First-principles data

Crystal, Functional, Remark, Result, experimental value
"crystalline RuTc–amorphous ZrO₂ interface, with 2 O/nm² at the interface", r2SCAN with HSE06 band edges, a learned potential made the glass; doubtful, Schottky barrier Φ_p 3.566 eV, -
amorphous Al₀.₈Y₀.₂O₁.₅ on top of GaN, r2SCAN with hybrid band edges, a learned potential made the glass, valence band discontinuity (barrier for holes from GaN into Al₀.₈Y₀.₂O₁.₅) 1.543 eV, -
"crystalline TiWC₂–amorphous HfSiO₄ interface, with 4.5 O/nm² at the interface", r2SCAN with HSE06 band edges, a learned potential made the glass; doubtful, Schottky barrier Φ_p 4.599 eV, -
amorphous Si₀.₆Hf₀.₄O₁.₇₁N₀.₁₉ on top of 4H-SiC, r2SCAN with hybrid band edges, a learned potential made the glass, valence band discontinuity (barrier for holes from 4H-SiC into Si₀.₆Hf₀.₄O₁.₇₁N₀.₁₉) 2.419 eV, -
Co3Nb on amorphous ZrO2, r2SCAN with HSE06 band edges, a learned potential made the glass; doubtful, Schottky barrier Φ_p 3.676 eV, -
amorphous Ga2O3 on GaN(0001), r2SCAN with dielectric-dependent hybrid r2SCAN band edges, a learned potential made the glass; this method failed its lab check, valence band discontinuity (barrier for holes from GaN into Ga₂O₃) 1.18 eV; IPE barrier Φ_e 3.75 eV, "the interface of GaN with Ga2O3: valence band offset 0.9 eV (GaN's edge is the higher, anodic oxidation, P-F plot)"
largely disordered PtZr–amorphous ZrO₂ interface, r2SCAN with HSE06 band edges, a learned potential made the glass; doubtful, Schottky barrier Φ_p 4.063 eV, -
amorphous BeGeO₃ on top of GaN, r2SCAN with hybrid band edges, a learned potential made the glass, valence band discontinuity (barrier for holes from GaN into BeGeO₃) 1.837 eV, -
TaW–amorphous HfO₂ interface, r2SCAN with HSE06 band edges, a learned potential made the glass; doubtful, Schottky barrier Φ_p 4.045 eV, -
Ni3Ta on amorphous Al2O3, r2SCAN with HSE06 band edges, a learned potential made the glass; doubtful, Schottky barrier Φ_p 4.091 eV, -
crystalline Ni₃V–amorphous HfO₂ interface, r2SCAN with HSE06 band edges, a learned potential made the glass; doubtful, Schottky barrier Φ_p 3.697 eV, -
"largely disordered LuRh–amorphous HfO₂ interface, with 4.5 O/nm² at the interface", r2SCAN with HSE06 band edges, a learned potential made the glass; doubtful, Schottky barrier Φ_p 4.336 eV, -
Pd3Pt on amorphous Al2O3, r2SCAN with HSE06 band edges, a learned potential made the glass; doubtful, Schottky barrier Φ_p 3.25 eV, -
ML BiOCl contacted by Ta(100), r2SCAN+rVV10 with HSE06 band edges, "this method failed a lab check: a barrier's change between two contacts, against spectra", Schottky barrier Φ_p 4.17 eV, -
amorphous Nb₀.₉Mg₀.₁O₂.₀₁N₀.₂₂ on top of GaN, r2SCAN with hybrid band edges, a learned potential made the glass, valence band discontinuity (barrier for holes from GaN into Nb₀.₉Mg₀.₁O₂.₀₁N₀.₂₂) 0.60 eV, -
Tl3Ca on amorphous Al2O3, r2SCAN with HSE06 band edges, a learned potential made the glass; doubtful, Schottky barrier Φ_p 4.945 eV, -
crystalline Os3Pt on amorphous HfSiO4 with 2 O/nm² between them, r2SCAN with HSE06 band edges, a learned potential made the glass; doubtful, Schottky barrier Φ_p 3.394 eV, -
Be₃Ir–amorphous HfO₂ interface, r2SCAN with HSE06 band edges, a learned potential made the glass; doubtful, Schottky barrier Φ_p 4.245 eV, -
amorphous Tb2Ti2O7 on GaN, r2SCAN with hybrid band edges, a learned potential made the glass; 4f levels left out, valence band discontinuity (barrier for holes from GaN into Tb₂Ti₂O₇) 1.137 eV, -
amorphous Sc₀.₆Y₀.₄O₁.₅ on top of 4H-SiC, r2SCAN with hybrid band edges, a learned potential made the glass, valence band discontinuity (barrier for holes from 4H-SiC into Sc₀.₆Y₀.₄O₁.₅) 2.306 eV, -
amorphous Dy₀.₆Zr₀.₄O₁.₇ on top of GaN, r2SCAN with hybrid band edges, a learned potential made the glass; 4f levels left out, valence band discontinuity (barrier for holes from GaN into Dy₀.₆Zr₀.₄O₁.₇) 1.328 eV, -
largely disordered Al3Au on amorphous Al2O3 with 2 O/nm² between them, r2SCAN with HSE06 band edges, a learned potential made the glass; doubtful, Schottky barrier Φ_p 4.872 eV, -
largely disordered BaNi on amorphous HfO2 with 7 O/nm² between them, r2SCAN with HSE06 band edges, a learned potential made the glass; doubtful, Schottky barrier Φ_p 4.576 eV, -
NbTa–amorphous SiO₂ interface, r2SCAN with HSE06 band edges, a learned potential made the glass; doubtful, Schottky barrier Φ_p 5.205 eV, -